DFT results

formula; space group; functional; result
LaY2Mg; P4/mmm; r2SCAN; "interband contribution to ε_2 at 0.5 eV 37; interband contribution to ε_2 at 0.75 eV 32; interband contribution to ε_2 at 1 eV 37; interband contribution to ε_2 at 1.25 eV 29; interband contribution to ε_2 at 1.5 eV 23; interband contribution to ε_2 at 2 eV 21"
Zr₅Ge₂As₂; Cmce; r2SCAN; "interband contribution to ε_2 at 3 eV 12; interband contribution to ε_2 at 5 eV 11"